| compound | symmetry | case | method | remark | result |
|---|---|---|---|---|---|
| Ni₃PtSi₄ | Pm, no. 6 | - | r²SCAN | - | smallest first-neighbour distance of platinum 2.369 Å; distance from Pt to its farthest first-shell neighbor 2.782 Å |
| NiPdPt₂Si₄ | Pm, no. 6 | - | GGA-PBE | - | smallest first-neighbour distance of platinum 2.377 Å; distance from Pt to its farthest first-shell neighbor 2.912 Å |
| PtZrS₄ | P2/m, no. 10 | - | PBE+D3(BJ) | - | smallest first-neighbour distance of platinum 2.422 Å; distance from Pt to its farthest first-shell neighbor 2.447 Å |
| Pt₄GeSi₃ | Pm, no. 6 | - | GGA-PBE | - | smallest first-neighbour distance of platinum 2.419 Å; distance from Pt to its farthest first-shell neighbor 3.036 Å |
| Pt₄SiGe₃ | Pm, no. 6 | - | r²SCAN | - | smallest first-neighbour distance of platinum 2.395 Å; distance from Pt to its farthest first-shell neighbor 3.064 Å |
| PtNi3Ge2Si2 | P4mm | -3% biaxial strain in the (001) plane, other dimensions held | GGA-PBE | doubtful | smallest first-neighbour distance of platinum 2.452 Å |
| NiPt₂IrSi₄ | Pm, no. 6 | - | GGA-PBEsol | - | smallest first-neighbour distance of platinum 2.405 Å; distance from Pt to its farthest first-shell neighbor 2.901 Å |
| NiPdPt₂Fe₂ | Cm, no. 8 | - | LDA | - | smallest first-neighbour distance of platinum 2.583 Å; distance from Pt to its farthest first-shell neighbor 2.666 Å |
| Pt₇IrSi₈ | Pm, no. 6 | - | r²SCAN | - | smallest first-neighbour distance of platinum 2.409 Å; distance from Pt to its farthest first-shell neighbor 2.946 Å |
| Ni₂Pt₃Fe | P2/m, no. 10 | - | GGA-PBEsol | - | smallest first-neighbour distance of platinum 2.600 Å; distance from Pt to its farthest first-shell neighbor 2.692 Å |
| Cu₄AgPt | Pm, no. 6 | - | GGA-PBEsol | - | smallest first-neighbour distance of platinum 2.590 Å; distance from Pt to its farthest first-shell neighbor 2.847 Å |
| Ni₃PtGeSi₃ | Pm, no. 6 | - | GGA-PBEsol | - | smallest first-neighbour distance of platinum 2.364 Å; distance from Pt to its farthest first-shell neighbor 2.792 Å |
| Ni₂PtCoSi₄ | Pm, no. 6 | - | GGA-PBE | - | smallest first-neighbour distance of platinum 2.372 Å; distance from Pt to its farthest first-shell neighbor 2.822 Å |
| PtIrGeSi | P2₁/m, no. 11 | - | GGA-PBEsol | - | smallest first-neighbour distance of platinum 2.449 Å; distance from Pt to its farthest first-shell neighbor 2.793 Å |
| PdPtNi₂ | C2/m, no. 12 | - | GGA-PBEsol | - | smallest first-neighbour distance of platinum 2.579 Å; distance from Pt to its farthest first-shell neighbor 2.666 Å |
| PtIrSi₂ | P2₁/m, no. 11 | - | GGA-PBEsol | - | smallest first-neighbour distance of platinum 2.444 Å; distance from Pt to its farthest first-shell neighbor 3.001 Å |
| NiPt₃Ge₂Si₂ | Pm, no. 6 | - | GGA-PBEsol | - | smallest first-neighbour distance of platinum 2.421 Å; distance from Pt to its farthest first-shell neighbor 3.023 Å |
| PtCoSi₂ | P2₁, no. 4 | - | GGA-PBE | - | smallest first-neighbour distance of platinum 2.437 Å; distance from Pt to its farthest first-shell neighbor 2.961 Å |
| Pt2GeSi | Pm | - | GGA-PBEsol | - | smallest first-neighbour distance of platinum 2.399 Å; distance from Pt to its farthest first-shell neighbor 3.054 Å |
| Pt₄S₃Se₃Te₂ | Pm, no. 6 | - | GGA-PBEsol | - | smallest first-neighbour distance of platinum 2.388 Å; distance from Pt to its farthest first-shell neighbor 2.674 Å |
| Pt4SSe4Te3 | Pm | - | r²SCAN+D3(BJ) | - | smallest first-neighbour distance of platinum 2.459 Å; distance from Pt to its farthest first-shell neighbor 2.658 Å |
| Cu₃Pt | C2/m, no. 12 | - | GGA-PBEsol | - | smallest first-neighbour distance of platinum 2.577 Å; distance from Pt to its farthest first-shell neighbor 2.719 Å |
| Al₃Ni₃PtCo | Pm, no. 6 | - | GGA-PBEsol | - | smallest first-neighbour distance of platinum 2.549 Å; distance from Pt to its farthest first-shell neighbor 2.769 Å |
| SnPb₇Pt₂ | Cm, no. 8 | - | GGA-PBEsol | - | smallest first-neighbour distance of platinum 2.746 Å; distance from Pt to its farthest first-shell neighbor 2.946 Å |
| Ta2Pt2SSe7 | Pm | - | PBE+D3(BJ) | - | smallest first-neighbour distance of platinum 2.395 Å; distance from Pt to its farthest first-shell neighbor 3.025 Å |